HSE06 hybrid DFT gives the (001) surface of ScAl₇N₈ (Cm) (ScAlN₂ termination above Al₂N₂, from the bulk band edges) an ionization energy of 5.07 eV.

HSE06 hybrid DFT predicts that the (311) surface of Cu2ZnO4 (Fd-3m) (ending in 3 O over O, from the bulk band edges) has an ionization energy of 7.47 eV.

HSE06 hybrid DFT gives the (112̄0) surface of Zn₂TeSe (P3m1) (Zn₂TeSe termination above Zn₂TeSe, from the bulk band edges) an ionization energy of 5.51 eV.

HSE06 hybrid DFT predicts that the (110) surface of zinc orthoborate (P1̄) (ZnO termination above Zn₂O₃, from the bulk band edges) has an ionization energy of 8.01 eV.

HSE06 hybrid DFT predicts that the (401̄) surface of Cu₂HfTe₃ (C2/m) (Te termination above Cu, from the bulk band edges) has an ionization energy of 4.83 eV.

r²SCAN+rVV10 predicts that the (110) surface of C₂H₅CdN₃O₅S (P1̄) (H termination above H, H, H, O, O, CN and H, from the bulk band edges) has an ionization energy of 6.86 eV.

r2SCAN meta-GGA gives the (101̄0) surface of barium hexafluorogermanate (R3̄) (F termination above F and F, from the bulk band edges) an ionization energy of 9.74 eV.

r2SCAN meta-GGA predicts that the (101) surface of AgZn₂AlSe₄ (I4̄2m) (half a plane of Ag termination above Se, from the bulk band edges) has an ionization energy of 5.85 eV.